Crystal  Symmetry  System  Method  Remark  Result  expt.
rhombohedral Zn2In2S5  #160  -0.75% biaxial strain parallel to (11-20)  r2SCAN-L  -  theoretical smallest direct gap 0.312 eV  unstrained Zn2In2S5 (IIIa, R3m): band gap = 2.7 eV (300 K, direct, E perpendicular to c, absorption)
triclinic ordered In0.5Ga0.5BAs2  #1  -0.75% biaxial strain parallel to (001)  SevenNet-0+D3(BJ) (machine-learned potential)  -  volume 18.2 Å³/atom  -
tetragonal CsNa2VO4  #121  -  DFT-HSE06  -  formation energy -2.23 eV/atom  -
Ag3SO4F  P-43m  -3.6% biaxial strain in the (001) plane, other dimensions held  DFT-HSE06  -  mean distance to the nearest neighbour 1.891 Å; shortest distance from F to its first shell of neighbours 2.432 Å; longest distance from F to its first shell of neighbours 2.801 Å  -
orthorhombic ordered In0.75Al0.25P0.75As0.25  #38  -  mBJ  -  theoretical smallest direct gap 1.515 eV  -
tetragonal Co5Al4Pb  #123  -  DFT-PBEsol  -  density 8.191 g/cm³; mean distance to the nearest neighbour 2.490 Å; lattice constant a 2.874 Å; lattice constant c 14.96 Å; mean distance from the Pb site to its 8 nearest neighbours 2.788 Å  -
Pt4Ni2Pd3  Immm  -  MS0  -  density of states within about 0.2 eV of the Fermi level 0.864 states/eV per atom; spin polarisation near the Fermi level -13.49 %; largest spin moment on one atom 1.296 μB  -
SnS2  -  sheet, +1% biaxial strain in its plane  SCAN  -  energy relative to the unstrained cell 2.260 meV/atom; mean in-plane stress, positive in tension 0.971 N/m  -
CrB  Cmcm  +1.5% shear strain between [001] and [100]  DFT-HSE06  -  theoretical band gap 0.00 eV  unstrained CrB (orthorhombic, Bf type, Cmcm): band gap = 0 eV (metallic, no gap)
orthorhombic KUCuS3  #63  +1.5% [001] uniaxial strain  CHGNet 0.3.0 (machine-learned potential)  -  energy relative to the unstrained cell 0.790 meV/atom; uniaxial stress, positive in tension 0.706 GPa  -
triclinic C4H20Cl6Ir2O6  #2  -0.8% biaxial strain parallel to (001)  r2SCAN+D3(BJ)  doubtful  hole mass (harmonic mean over directions) 8.015 m_e  -
rhombohedral MgPb3SnTe5  #160  -  N12  -  volume 31.8 Å³/atom  -